Q: What does PBE give for the (001) rock-salt ScN surface (4.5 Å film)?
A: The calculated band gap is 0.49 eV.
Measurements on bulk ScN (Fm-3m) find a band gap of 0.9 eV.

Q: What does PBEsol give for a neutral tellurium-site vacancy (V_Te) in Pb₃Se₂Te (Immm) (30-atom cell, from the pure elements) (remark: doubtful)?
A: The defect formation energy is 1.55 eV.

Task: estimate the PBEsol result for a neutral Zr vacancy (site 2 of 3) in ZrSiC2 (P3m1) (36-atom cell).
Answer: mean outward shift of the defect site's first shell of neighbours 0.070 Å and largest shift of a host atom 0.191 Å

Q: What does vdW-DF-cx give for Bi substituting for Ge (site 2 of 2) in ZrGe3O8 (Immm) (1 in 6)?
A: The calculated gap between filled and empty levels is 0.000 eV.

Q: What does PET-MAD-S 1.6 (machine-learned potential) give for a 2D sheet of In₃AlGa₂Se₆?
A: The energy of formation is -0.67 eV/atom.

Q: What does r²SCAN give for delta3-MoN?
A: The density of states within about 0.4 eV of the Fermi level is 0.373 states/eV per atom.

Q: What does RPBE give for the (11-20) Zn₂SeTe surface (P3m1) (4.1 Å film)?
A: The ionization energy is 5.72 eV.

Task: estimate the LDA result for the (010) AgSe surface (C2/c) (6.2 Å film).
Answer: surface energy 0.82 J/m2

Task: estimate the PBEsol result for the (110) CrTiN₂ surface (P4/mmm) (4.2 Å film).
Answer: net moment 0.50 μB/atom

Q: What does LDA give for Li2Mg (I4/mmm)?
A: The energy of formation is -0.05 eV/atom.

Q: What does PBEsol give for ScZnAlO₄ (R3m) (remark: without LO-TO splitting)?
A: The top optical phonon is 777 cm-1.

Q: What does PBEsol give for CoAl₂O₄ spinel?
A: The lattice constant a is 8.111 Å.
Measurements on CoAl2O4 (Fd-3m) find a = 8.103 Å (spinel, polycrystal).

Q: What does MS2 give for In₆AlGaTe₈ (Amm2)?
A: The calculated band gap is 0.22 eV.

Q: What does rev-vdW-DF2 give for a hafnium substitutional on titanium (Hf_Ti) in ZrTiSe₃Te (Pm) (1 in 4)?
A: The substitution energy is -0.57 eV.

Task: estimate the LDA result for an aluminum substitutional on tin (Al_Sn) in Ge₃Sn₃N₈ (R-3m) (1 in 6) (remark: doubtful: the moment doesn't fit the electron count, so bands are partly filled on this k-mesh).
Answer: net spin moment of the cell 0.738 μB and largest spin moment on one atom 0.088 μB

Q: What does PBE0@PBE give for the (010) SnGeN₂ surface (Ima2) (7.8 Å film)?
A: The calculated smallest direct gap is 3.184 eV.

Q: What does HSE06@PBE give for the (11-20) surface of CdZnSe2 (R3m) (8.3 Å film)?
A: The ionization energy is 6.32 eV.

Q: What does LDA give for the (10-10) B4 ZnO surface (11.4 Å film) (remark: doubtful: it includes the strain energy of another functional's geometry)?
A: The surface energy is 1.05 J/m2.

Task: estimate the LDA result for the (11-20) HgCd₂S₂Se surface (P3m1) (4.3 Å film).
Answer: ionization energy 6.02 eV

Q: What does TPSS give for the (10-10) surface of wurtzite MgO (P63mc) (5.7 Å film)?
A: The ionization energy is 5.55 eV.
Experimentally, MgO (Fm-3m) has an ionisation energy of 6.7 eV (MIES).

Q: What does PBEsol give for a film, in (010) orientation, of ScInN₂ (about 9 Å thick)?
A: The calculated smallest direct gap is 1.875 eV.

Task: estimate the PBEsol result for Ge₅SiN₈ (I-4).
Answer: lattice constant a 6.798 Å and lattice constant c 6.741 Å

Task: estimate the PBEsol result for the (100) TiIrO₄ surface (Cmmm) (12.8 Å film).
Answer: density of states within about 0.2 eV of the Fermi level 0.475 states/eV per atom

Task: estimate the LDA result for a film, in (11-20) orientation, of Ga₂PSb (about 8 Å thick).
Answer: electron affinity 4.16 eV